Simulation summary

K2Li3InTe4 (Ibam) was studied in HSEsol, where its net spin moment equals 0.00 μB per atom.